{"compound": "CuAgY₂O₄", "space_group": "I4/mmm", "method": "r²SCAN", "theoretical density [g/cm^3]": 6.09, "formation energy with respect to competing phases [meV atom⁻¹]": 359, "cohesion energy [eV/atom]": 5.55}
{"compound": "SrSi₆ (001)", "space_group": "Cmcm", "method": "r²SCAN", "electron work function [eV]": 2.88}
{"compound": "Ni2Mo3Cl14", "space_group": "P-1", "method": "r²SCAN+U+rVV10", "computed VBM–CBM gap [eV]": 1.23}
{"compound": "VTi₃Ca₃SrN₈", "space_group": "Pmm2", "system": "double counting: fixed, bands: pbesol, kelvin: 600", "method": "PBEsol+DMFT at 600 K with a fixed double counting", "DMFT magnetic-ion character of the band-edge states (lesser of the two edge values, 0 if there is no gap or a broad band defines it) [%]": 0.00}